Calculated properties

| Compound | Symmetry | System | Method | Remark | (0001) out-of-plane strain [%] |
|---|---|---|---|---|---|
| ordered InSe0.5S0.5 | P-3m1, No. 164 | biaxially strained by -0.5% in the (0001) plane | PBE+D3(BJ) | - | 0.345 |
| calcium zirconium trioxide (CaZrO3) | P3m1, No. 156 | biaxially strained by -2% in the (0001) plane | DFT (LDA) | - | 2.228 |
| YFe2 | P63/mmc, No. 194 | biaxially strained by +1.5% in the (0001) plane | DFT-PBEsol | - | -1.195 |
| ordered NbS0.75Se1.25 | P3m1, No. 156 | biaxially strained by -3% in the (0001) plane | PBE+D3(BJ) | - | 1.129 |
| HgIn | R-3m | +1.2% biaxial strain in the (0001) plane | DFT (r2SCAN) | doubtful: the k-mesh, or the interpolation on it, may be too coarse | -1.269 |
| SiO2 | P6222 | +1% biaxial strain in the (0001) plane | DFT-PBEsol | - | -1.215 |
| ordered GaSe0.25S0.75 | P3m1, No. 156 | biaxially strained by +0.5% in the (0001) plane | PBE+D3(BJ) | - | -0.209 |
| Co3Cu4Pt | P3m1, No. 156 | biaxially strained by +0.8% in the (0001) plane | DFT-PBEsol | - | -0.560 |
| grattarolaite (Fe3PO7) | - | biaxially strained by -0.75% in the (0001) plane | DFT-PBEsol | not the ground state | 0.758 |
| ScInAl2As4 | P3m1, No. 156 | biaxially strained by +0.75% in the (0001) plane | DFT (LDA) | - | -0.581 |
| AgInAsCl | P3m1 | -1% biaxial strain in the (0001) plane | DFT (r2SCAN) | - | 0.859 |
| ordered Ga0.25Al0.75N | P3m1, No. 156 | biaxially strained by -1.5% in the (0001) plane | DFT-PBEsol | - | 0.810 |